{"formula": "A15 Nb₃Si", "case": "substitutional tin impurity at the silicon site, 1 in 8", "xc": "r²SCAN+D3(BJ)", "density of states N(E) averaged over approximately E_F ± 0.4 eV [states/eV per atom]": 0.996}
{"formula": "LaGa₃", "sg": "#12", "case": "substitutional zinc impurity at the gallium site (site 3 of 3), 1 in 24", "xc": "HSE", "density of states N(E) averaged over approximately E_F ± 0.4 eV [states/eV per atom]": 0.195}
{"formula": "MoRu₇Co₂", "sg": "#8", "xc": "HSE", "density of states N(E) averaged over approximately E_F ± 0.4 eV [states/eV per atom]": 0.774}
{"formula": "PtPd₃In₄", "sg": "#146", "case": "substitutional cobalt impurity at the palladium site, 1 in 12", "xc": "HSE", "remark": "doubtful", "density of states N(E) averaged over approximately E_F ± 0.4 eV [states/eV per atom]": 0.183}
{"formula": "Ta₂V₃Mo", "sg": "#166", "case": "substitutional zirconium impurity at the vanadium site, 1 in 12", "xc": "HSE", "remark": "doubtful: the average over energy may be far from the value at the Fermi level itself, and can even change the other way", "density of states N(E) averaged over approximately E_F ± 0.4 eV [states/eV per atom]": 0.549}
{"formula": "AuAg2", "sg": "Fddd", "case": "Cu substituting for Au, 1 in 8", "xc": "HISS", "density of states N(E) averaged over approximately E_F ± 0.4 eV [states/eV per atom]": 0.231}
{"formula": "ZrNiB4", "sg": "Cmmm", "xc": "GGA-PBEsol", "density of states N(E) averaged over approximately E_F ± 0.4 eV [states/eV per atom]": 0.299}
{"formula": "SrPtPd₂As", "sg": "#12", "case": "substitutional barium impurity at the strontium site, 1 in 6", "xc": "BLYP", "density of states N(E) averaged over approximately E_F ± 0.4 eV [states/eV per atom]": 0.470}
{"formula": "Ti₂PS₂", "sg": "#166", "case": "substitutional vanadium impurity at the titanium site, 1 in 14", "xc": "r²SCAN", "density of states N(E) averaged over approximately E_F ± 0.4 eV [states/eV per atom]": 0.428, "spin polarization P close to the Fermi level [%]": 5.21, "cell spin magnetic moment [μB]": 2.162, "max. atomic spin moment m_s [μB]": 1.748}
{"formula": "Sc₂Ir", "sg": "#227", "case": "substitutional hafnium impurity at the scandium site (6-fold site), 1 in 16", "xc": "GGA-PBEsol", "density of states N(E) averaged over approximately E_F ± 0.4 eV [states/eV per atom]": 0.788}
{"formula": "Ba5Ca", "sg": "P4/mmm", "xc": "rev-vdW-DF2", "density of states N(E) averaged over approximately E_F ± 0.4 eV [states/eV per atom]": 1.371}
{"formula": "Ti3AuC", "sg": "Pm-3m", "case": "neutral C vacancy, 40-atom cell", "xc": "OFR2", "density of states N(E) averaged over approximately E_F ± 0.4 eV [states/eV per atom]": 0.745}
{"formula": "HfTi7Mo6", "sg": "Pm", "xc": "HISS", "density of states N(E) averaged over approximately E_F ± 0.4 eV [states/eV per atom]": 0.876}
{"formula": "Ni₇Au₂", "sg": "#162", "xc": "DFT-LDA", "density of states N(E) averaged over approximately E_F ± 0.4 eV [states/eV per atom]": 1.550, "spin polarization P close to the Fermi level [%]": -61.74, "max. atomic spin moment m_s [μB]": 0.621}
{"formula": "SrCuGe", "sg": "#129", "xc": "r²SCAN", "density of states N(E) averaged over approximately E_F ± 0.4 eV [states/eV per atom]": 0.486}
{"formula": "TiCo₄Al₃", "sg": "#139", "xc": "TM", "density of states N(E) averaged over approximately E_F ± 0.4 eV [states/eV per atom]": 0.449, "spin polarization P close to the Fermi level [%]": 57.44, "max. atomic spin moment m_s [μB]": 0.406}
{"formula": "Ba₄Sr₄Ca₅", "sg": "#2", "case": "neutral calcium antisite on the barium site, 26-atom cell", "xc": "optPBE-vdW", "density of states N(E) averaged over approximately E_F ± 0.4 eV [states/eV per atom]": 1.537}
{"formula": "Ca₂MgPt₄Sn₃", "sg": "#115", "xc": "HSE", "density of states N(E) averaged over approximately E_F ± 0.4 eV [states/eV per atom]": 0.421}
{"formula": "Ba₂CaPd₃Bi₄", "sg": "#115", "case": "neutral barium vacancy, 30-atom cell", "xc": "GGA-PBEsol", "density of states N(E) averaged over approximately E_F ± 0.4 eV [states/eV per atom]": 0.507}
{"formula": "MgYAl₄", "sg": "#164", "case": "substitutional gold impurity at the magnesium site, 1 in 6", "xc": "r²SCAN+SOC", "density of states N(E) averaged over approximately E_F ± 0.4 eV [states/eV per atom]": 0.406}
{"formula": "Sr2MgRh4Ge3", "sg": "P-4m2", "xc": "r²SCAN", "density of states N(E) averaged over approximately E_F ± 0.4 eV [states/eV per atom]": 0.408}
{"formula": "BaCaNi₄Ge₂", "sg": "#187", "case": "substitutional copper impurity at the nickel site (6-fold site), 1 in 16", "xc": "r²SCAN", "density of states N(E) averaged over approximately E_F ± 0.4 eV [states/eV per atom]": 0.581}
{"formula": "Eu₂ZnCu₃Ga₄", "sg": "#8", "xc": "HSE", "density of states N(E) averaged over approximately E_F ± 0.4 eV [states/eV per atom]": 0.427, "spin polarization P close to the Fermi level [%]": 4.06, "max. atomic spin moment m_s [μB]": 6.940}
{"formula": "ScRhSi₃", "sg": "#65", "case": "substitutional platinum impurity at the rhodium site, 10% Pt", "xc": "r²SCAN", "density of states N(E) averaged over approximately E_F ± 0.4 eV [states/eV per atom]": 0.386}
{"formula": "CrRu₂Zn", "sg": "#123", "case": "neutral chromium antisite on the zinc site, 32-atom cell", "xc": "r²SCAN", "density of states N(E) averaged over approximately E_F ± 0.4 eV [states/eV per atom]": 0.827, "spin polarization P close to the Fermi level [%]": 54.13, "cell spin magnetic moment [μB]": 9.869, "max. atomic spin moment m_s [μB]": 1.980}
{"formula": "Au₄In₅Sn₃", "sg": "#121", "case": "substitutional mercury impurity at the indium site (site 3 of 3), 20% Hg", "xc": "revTPSS", "density of states N(E) averaged over approximately E_F ± 0.4 eV [states/eV per atom]": 0.329}
{"formula": "Ba₂GeTe₅", "sg": "#8", "case": "neutral barium vacancy, 32-atom cell", "xc": "GGA-PBEsol", "density of states N(E) averaged over approximately E_F ± 0.4 eV [states/eV per atom]": 0.374}
{"formula": "Nb4W2C5", "sg": "C2", "case": "V substituting for W, 16.7% V", "xc": "HSE", "density of states N(E) averaged over approximately E_F ± 0.4 eV [states/eV per atom]": 0.316}
{"formula": "Ba₄SrSn₃O₁₂", "sg": "#229", "case": "neutral interstitial barium, 40-atom cell", "xc": "MS-B86bl", "density of states N(E) averaged over approximately E_F ± 0.4 eV [states/eV per atom]": 0.581}
{"formula": "Hf₄BN₂", "sg": "#63", "xc": "HSE", "density of states N(E) averaged over approximately E_F ± 0.4 eV [states/eV per atom]": 0.252}
{"formula": "WC-type niobium mononitride", "case": "substitutional zinc impurity at the niobium site, 12.5% Zn", "xc": "r²SCAN", "density of states N(E) averaged over approximately E_F ± 0.4 eV [states/eV per atom]": 0.395}
{"formula": "CaRhCoP₂", "sg": "#119", "case": "neutral rhodium antisite on the cobalt site, 25-atom cell", "xc": "HSE", "density of states N(E) averaged over approximately E_F ± 0.4 eV [states/eV per atom]": 0.307, "spin polarization P close to the Fermi level [%]": 19.18, "cell spin magnetic moment [μB]": 6.035, "max. atomic spin moment m_s [μB]": 1.543}